rVV10 gives a sheet of PtPdTe3Se (space group P3m1) (2 layers) (remark: doubtful) a WF of 5.47 eV.
DFT (PBEsol) gives a neutral Vac_{Sr} center (14-fold site) in Sr5Ga2Sb (space group Fmmm) (32-atom supercell, referenced to the pure elements) a formation enthalpy of 0.98 eV.
r²SCAN+rVV10 gives a Mo_{V} center in Sr3MgV2O9 (space group P-3m1) (1 in every 6 substituted) a total magnetization of the cell of 1 μ_B and a maximum atom-resolved spin moment of 0.208 μ_B.
HSE06 hybrid DFT gives Zr2TiPt4Si4 (space group Immm) a heat of formation of -1.09 eV per atom.
PBEsol+DMFT predicts that Ca2Ir2Ni (space group Immm) has a theoretical electronic band gap of 0.00 eV.
r2SCAN meta-GGA gives a Ni_{Cu} center (site 2 of 2) in CuBiO2 (space group P-1) (1 in every 6 substituted) a substitution energy of 0.46 eV.
r2SCAN meta-GGA predicts that V4CrCo (space group P4/mmm) has a mean density of states in a window of roughly ±0.4 eV centred on EF of 0.996 states/eV per atom.
HSE12s predicts that Ru2Rh3Pt2 (space group C2/m) has a theoretical electronic band gap of 0.00 eV.
HSE06 hybrid DFT gives Al4GaN3As2 (space group P1) a volumetric mass density of 4.236 g/cc, a ⟨dNN⟩ of 2.021 angstrom, an a of 4.892 angstrom, a lattice constant b of 5.907 angstrom, a unit cell dimension c of 6.001 angstrom and a mean interatomic distance between gallium and its 2 nearest neighbouring atoms of 2.030 angstrom.
PBEsol+DMFT gives a Mo_{Ge} center (next to 3 Co and 6 Ti) in TiCoGe (space group P31m) (1 in every 9 substituted) a highest long-lived on-site d-electron moment in the paramagnetic (PM) phase of 0.177 μ_B and a largest instantaneous d-electron local moment of 1.770 μ_B.
r²SCAN+SOC predicts that the (110) surface of Hf2Pd3Ag (space group P4mm) (4.8 Å film) has a theoretical electronic band gap of 0.00 eV.
r2SCAN meta-GGA predicts that MnFeSi (space group P3m1) (remark: not the ground state; doubtful) has a maximum atom-resolved spin moment of 2.725 μ_B.
HISS predicts that a two-dimensional crystal of ZrTeS4 has an electron affinity of 4.73 eV.
r2SCAN meta-GGA gives In2Al (space group C2/c) a minimum distance between any two atoms of 2.830 angstrom.
r2SCAN meta-GGA gives Mo2Ru5(0001) (space group R-3m) (15.5 Å thick layer) a surface formation energy of 1.89 J/m2.
HSE06 hybrid DFT predicts that a Se_{Sb} center in Ga3NPSb (space group C2) (1 in every 5 substituted) has a mean density of states in a window of roughly ±0.4 eV centred on EF of 0.109 states/eV per atom.